Simulation summary

Within PBEsol on HSE06 geometries, a Hf atom occupying an In lattice site neighboring a Zn atom occupying an In lattice site in cubic In2O3 (charge +1, spin 1/2, on the In site with 6 O at a mean 2.19 Å and the In site with 6 O at a mean 2.19 Å, about C1 symmetry, nucleus: In with 6 O at 2.16 to 2.24 Å, 2.24 Å from the atom with the most spin) (remark: a lower, rearranged state exists; the isotropic part lacks core polarization) is found to have an isotropic hyperfine coupling constant a_iso for ¹¹⁵In of -64.0 MHz and an anisotropic ¹¹⁵In hyperfine interaction constant b (A∥ = a + 2b) of 0.44 MHz.
P on In's site in zinc-blende InP (F-43m) (charge +1, spin 1/2, about C3v symmetry, nucleus: In with 4 P at 2.56 Å, 6.46 Å from the atom with the most spin, mean of 3 alike) was studied in PBEsol on HSE06 geometries (remark: its structure isn't quite that of the measured centre; the isotropic part lacks core polarization), where its isotropic hyperfine coupling constant a_iso for ¹¹⁵In equals 53.7 MHz and its anisotropic ¹¹⁵In hyperfine interaction constant b (A∥ = a + 2b) equals 2.32 MHz.